Calculated properties

PET-MAD-S 1.6 (machine-learned potential) run on tetragonal Ta2Pt (I4/mcm, tetragonal) finished: formation energy = -0.4 eV per atom
vdW-DF2 run on rhombohedral Rb3SbF6 (R3, rhombohedral), Hf(Sb), 1 of 4 replaced (remark: doubtful: it includes the strain energy of another functional's geometry) finished: ΔE_sub = -5.0 eV
PET-OMat-S (machine-learned potential) run on orthorhombic CrIr2 (0 0 1) (Cmcm, orthorhombic), d_slab = 6.4 Å finished: specific surface energy = 2.5 J/m^2
LDA run on monoclinic Cu11Sb3 (Pm, monoclinic), neutral V(Cu) (site 4 of 11), 28-atom supercell finished: near-Fermi-level density of states (DOS, window half-width ≈ 0.4 eV) = 0.269 states/eV per atom